Computed values

## Mg2Zn3Br6O8H8 [P-1]
an independent-particle absorption spectrum (r2SCAN+rVV10, shifted to HSE06's gap) results
theoretical absorption onset relative to the band gap: 0.09 eV
birefringence at 589 nm: 2.352
refractive index n (λ = 589 nm): 2.71

## MgZnGe3Te5 [R3m]
an independent-particle absorption spectrum (r2SCAN, shifted to HSE06's gap) results
theoretical absorption onset relative to the band gap: 0.07 eV
birefringence at 589 nm: 1.126
refractive index n (λ = 589 nm): 5.86

## PdNiO3 [R-3], gap: own, wavelength: 496, thickness: 200
r2SCAN+U results
theoretical absorption onset relative to the band gap: 0.14 eV
refractive index n (λ = 496 nm): 3.78
birefringence at 496 nm: 0.789

## DySBr [Pmmn]
an independent-particle absorption spectrum (r2SCAN+rVV10, shifted to HSE06's gap) results
remark: 4f levels left out
theoretical absorption onset relative to the band gap: 0.48 eV
birefringence at 589 nm: 0.153
refractive index n (λ = 589 nm): 2.21